First-principles data

With DFT (PBEsol), we obtain for ordered CdSe₀.₇₅S₀.₂₅ (space group P4̄3m) a mean electron mass of 0.06 m_e.
Calculations on the neutral Si self-interstitial (Siᵢ) in NiCoSi₄ (space group P4/mmm) (simulation box of 24 atoms) with DFT (PBE) yield a density of states within about 0.4 eV of the Fermi level of 0.269 states/eV per atom.
With r²SCAN+SOC, we obtain for a neutral Hf vacancy (site 2 of 2) in Hf3Ti2N5 (space group R-3m) (40-atom cell) a density of states within about 0.4 eV of the Fermi level of 0.336 states/eV per atom.
Calculations on In₂Ni (space group Fm3̄m) with DFT (PBEsol) yield a density of states within about 0.4 eV of the Fermi level of 0.458 states/eV per atom.
With DFT (PBEsol), we obtain for the (100) facet of Fe₂GdGe₂ (space group I4/mmm) (thickness t = 8.0 Å) a theoretical band gap of 0.00 eV.
Calculations on a (001) film of BaLa2HfO6 (about 9 Å thick (on the ordered crystal's own axes), with Bi for the outermost La) with HSE06@PBE yield a theoretical band gap of 4.21 eV.
With PET-OMAD-S (machine-learned potential), we obtain for a neutral S vacancy defect (Vac(S)) in SnPbSTe (space group R3m) (28-atom host supercell, chemical potentials taken from the elemental phases) a defect formation energy of 1.83 eV.
Calculations on NbTa₄HfN₆ (space group Cm) with DFT (PBE) yield a density of 13.60 g/cm³, a mean distance to the nearest neighbour of 2.190 Å, a lattice constant a of 16.25 Å, a lattice constant b of 3.110 Å, a lattice constant c of 5.511 Å and a β of the conventional cell of 108.8 °.
Calculations on the (100) facet of AlGaInN₃ (space group P2₁) (thickness t = 14.7 Å) with PBE+D3 (remark: doubtful: it includes the strain energy of another functional's geometry) yield a surface energy of 1.82 J/m2.
With rev-vdW-DF2, we obtain for Sr3MgSe4 (space group Pm-3m) (remark: doubtful: the cell and its end members may not have kept one structure) an energy of mixing from MgSe and SrSe in the Fm-3m structure of 87.37 meV/atom.
Calculations on the (010) surface of WMo (space group Cmmm) (6.7 Å film) with PET-OMat-S (machine-learned potential) yield a surface energy of 3.02 J/m2.
Calculations on a neutral N vacancy defect (Vac(N)) (next to 1 Al and 3 Ga) in ordered Ga₀.₅Al₀.₅N (space group P3m1) (simulation box of 32 atoms) with DFT (PBE) (remark: doubtful) yield a net spin moment of the cell of 0.121 μB and a largest spin moment on one atom of 0.017 μB.